Simulation summary

## La3As2Cl (Immm)
r2SCAN results
magnetization M: 0.00 Bohr magnetons per atom

## La3Cu2Sn7 (Cmmm)
r2SCAN results
formation enthalpy: -0.56 eV atom⁻¹

## KScS2 (10-14) (R-3m)
r2SCAN+rVV10 results
E_surf: 0.50 J/m²

## AgCuZnGeTe4 (121) (I-4)
r2SCAN+rVV10 results
E_surf: 0.48 J/m²